First-principles data

β-Si3N4(0001) with a mixed termination of 6.0 NH and 6.0 F per nm², etch step (*N)2(*NH)SiF + HF(g) + HF(g) → (*N)(*NH)SiF2 + *NH + HF(g) (HF breaking the Si-N back bond (to *N), with a second HF as the proton's relay), 1.50 nm² supercell
functional: HSE06-D3(BJ)//r2SCAN+rVV10 with a CCSD(T) cluster correction
remark: not checked against measurements
total adsorption energy of the two co-adsorbed reactants (negative for exothermic adsorption): -0.54 eV